DFT results

- orthorhombic La3 Si4 in Immm, No. 71: DFT (r2SCAN) 5d-projected electron count per La site in the occupied bands 2.3, centre of gravity of the occupied La 5d states with respect to the Fermi energy -2.12 eV, 4f-projected electron count per La site in the occupied bands 0.2, centre of gravity of the occupied La 4f states with respect to the Fermi energy -1.63 eV, 3p-projected electron count per Si site in the occupied bands 2.8, centre of gravity of the occupied Si 3p states with respect to the Fermi energy -3.34 eV
- cubic Al1 La3 O1 in Pm-3m, No. 221: r2SCAN+rVV10 2p-projected electron count per O site in the occupied bands 4.6, centre of gravity of the occupied O 2p states with respect to the Fermi energy -5.51 eV
- tetragonal Au2 Hf2 Mg1 in P4/mbm, No. 127: DFT (r2SCAN) 5d-projected electron count per Hf site in the occupied bands 3.2, centre of gravity of the occupied Hf 5d states with respect to the Fermi energy -2.51 eV, 5d-projected electron count per Au site in the occupied bands 9.4, centre of gravity of the occupied Au 5d states with respect to the Fermi energy -5.82 eV
- tetragonal Ge2 Ir1 Zr2 in P4/mbm, No. 127: DFT (r2SCAN) 4d-projected electron count per Zr site in the occupied bands 3.1, centre of gravity of the occupied Zr 4d states with respect to the Fermi energy -2.62 eV, 5d-projected electron count per Ir site in the occupied bands 8.0, centre of gravity of the occupied Ir 5d states with respect to the Fermi energy -3.37 eV, 4s-projected electron count per Ge site in the occupied bands 1.3, centre of gravity of the occupied Ge 4s states with respect to the Fermi energy -10.05 eV
- Pd3Ag2Al in Cmmm: DFT (r2SCAN) 4d-projected electron count per Pd site in the occupied bands 9.4, centre of gravity of the occupied Pd 4d states with respect to the Fermi energy -2.89 eV, 4d-projected electron count per Ag site in the occupied bands 9.8, centre of gravity of the occupied Ag 4d states with respect to the Fermi energy -4.49 eV, 3p-projected electron count per Al site in the occupied bands 2.1, centre of gravity of the occupied Al 3p states with respect to the Fermi energy -4.10 eV
- monoclinic Li3 Mn1 O6 Pt1 in C2, No. 5: DFT (r2SCAN) 3d-projected electron count per Mn site in the occupied bands 4.8, normalized first moment of the occupied Mn 3d projected density of states about the VBM -3.24 eV, 5d-projected electron count per Pt site in the occupied bands 7.4, normalized first moment of the occupied Pt 5d projected density of states about the VBM -4.25 eV, 2p-projected electron count per O site in the occupied bands 5.0, normalized first moment of the occupied O 2p projected density of states about the VBM -3.06 eV
- Hf6PtIn2 in P-62m: DFT (r2SCAN) 5d-projected electron count per Hf site in the occupied bands 3.0, centre of gravity of the occupied Hf 5d states with respect to the Fermi energy -1.69 eV, 5d-projected electron count per Pt site in the occupied bands 8.7, centre of gravity of the occupied Pt 5d states with respect to the Fermi energy -4.60 eV, 5s-projected electron count per In site in the occupied bands 1.1, centre of gravity of the occupied In 5s states with respect to the Fermi energy -6.07 eV
- cubic Ga1 Ru2 Zr1 in Fm-3m, No. 225: DFT (r2SCAN) 4p-projected electron count per Ga site in the occupied bands 2.1, centre of gravity of the occupied Ga 4p states with respect to the Fermi energy -3.08 eV
- cubic Al2 C1 Ir1 Ta3 in Fd-3m, No. 227: DFT (r2SCAN) 5d-projected electron count per Ta site in the occupied bands 3.9, centre of gravity of the occupied Ta 5d states with respect to the Fermi energy -3.21 eV, 5d-projected electron count per Ir site in the occupied bands 8.1, centre of gravity of the occupied Ir 5d states with respect to the Fermi energy -3.68 eV, 3p-projected electron count per Al site in the occupied bands 2.4, centre of gravity of the occupied Al 3p states with respect to the Fermi energy -3.95 eV
- orthorhombic Mg7 Y2 in Cmcm, No. 63: DFT (r2SCAN) 4d-projected electron count per Y site in the occupied bands 2.6, centre of gravity of the occupied Y 4d states with respect to the Fermi energy -1.22 eV
- tetragonal Co1 Mg1 Zn2 in I4/mmm, No. 139: DFT (r2SCAN) 3d-projected electron count per Co site in the occupied bands 8.1, centre of gravity of the occupied Co 3d states with respect to the Fermi energy -1.91 eV, 3d-projected electron count per Zn site in the occupied bands 10, centre of gravity of the occupied Zn 3d states with respect to the Fermi energy -7.47 eV
- monoclinic K2 O4 Sr1 Zn2 in C2/m, No. 12: DFT (r2SCAN) 3p-projected electron count per K site in the occupied bands 6.0, normalized first moment of the occupied K 3p projected density of states about the VBM -12.56 eV, 3d-projected electron count per Zn site in the occupied bands 9.9, normalized first moment of the occupied Zn 3d projected density of states about the VBM -4.89 eV, 2p-projected electron count per O site in the occupied bands 5.3, normalized first moment of the occupied O 2p projected density of states about the VBM -1.40 eV
- orthorhombic Ru2 Sc7 Se2 in Imm2, No. 44: DFT (r2SCAN) 3d-projected electron count per Sc site in the occupied bands 1.8, centre of gravity of the occupied Sc 3d states with respect to the Fermi energy -1.73 eV, 4d-projected electron count per Ru site in the occupied bands 7.6, centre of gravity of the occupied Ru 4d states with respect to the Fermi energy -2.15 eV, 4p-projected electron count per Se site in the occupied bands 4.8, centre of gravity of the occupied Se 4p states with respect to the Fermi energy -4.69 eV
- rhombohedral Sc1 Se2 Tl1 in R-3m, No. 166: r2SCAN+rVV10 6s-projected electron count per Tl site in the occupied bands 1.9, normalized first moment of the occupied Tl 6s projected density of states about the VBM -5.39 eV, 6p-projected electron count per Tl site in the occupied bands 1.0, 3d-projected electron count per Sc site in the occupied bands 1.6, 4p-projected electron count per Se site in the occupied bands 4.7, normalized first moment of the occupied Se 4p projected density of states about the VBM -3.08 eV
- YUF6 in Fm-3m: r2SCAN+U 4d-projected electron count per Y site in the occupied bands 0.9, normalized first moment of the occupied Y 4d projected density of states about the VBM -7.38 eV, 6d-projected electron count per U site in the occupied bands 0.8, normalized first moment of the occupied U 6d projected density of states about the VBM -7.32 eV, 5f-projected electron count per U site in the occupied bands 3.2, normalized first moment of the occupied U 5f projected density of states about the VBM -0.02 eV
- Ba3GaO4F in I4/mcm: DFT (r2SCAN) 2p-projected electron count per O site in the occupied bands 5.3, normalized first moment of the occupied O 2p projected density of states about the VBM -1.15 eV, 2p-projected electron count per F site in the occupied bands 5.8, normalized first moment of the occupied F 2p projected density of states about the VBM -4.27 eV